Computed values

r2SCAN+rVV10 run on pristine TiN(100), reaction Ru(EtCp)2 → C14H17Ru* + H* (by C-H scission, on the surface's metal atoms; Ru(EtCp)2 = bis(ethylcyclopentadienyl)ruthenium) at a full inhibitor layer of butylsilane (bound by SiH3(nBu) → SiC4H11* + ½ H2; 5.6 per nm²), surface cell area 1.78 nm² (remark: not checked against measurements; a structure isn't fully relaxed; from a constrained structure, not a true saddle; the inhibitors move aside, over an unknown barrier) finished: transition-state energy (relative to the separated reactants) = 6.21 eV, activation barrier (from the adsorbed state) = 6.70 eV, shift of the transition-state energy by the inhibitor (inhibited less uninhibited surface, each at its best site) = 5.88 eV